formula & case & method & remark & free-surface segregation energy from an interstitial site in bulk CuAl2 (negative if bound) (solute on the CuAl2 fracture surface) [eV] \\
\hline
interstitial O at the coincident interface between θ-phase CuAl$_{2}$(001) with Al termination and WC-prototype TaN(0001) with N termination & one solute per 1.08 nm² of interface, lattice-matched at 3:15 surface cells with a 15° twist, mismatch strain of 0.1% and -3.7% taken up by TaN & r²SCAN & not checked against measurements; an idealized interface, with no sites tried inside the TaN; the fracture surfaces are metastable; the host has moments that may be an artifact; the conductor would break within itself first & -0.74 \\